Simulation summary

At the r2SCAN on r2SCAN+rVV10 geometries level, an O atom (bonded to C and Si, and to Hf of the surface) of intact adsorbed (3-aminopropyl)triethoxysilane on HfO₂(-111) (monoclinic, hydroxylated, 2.3 terminal OH nm⁻² + 2.3 bridging OH nm⁻²) (at a coverage of 0.76/nm²) (remark: partly dissociated, with a bond stretched by over 18%; a bond of the surface opens) shows a Bader effective charge of oxygen in the ground state of -1.30 e, a Bader charge on O in the core-hole state, including the charge of the hole of -0.77 e and a change in adsorbate Bader electron population from the ground state to the core-hole state (overestimates electron transfer) of 0.20.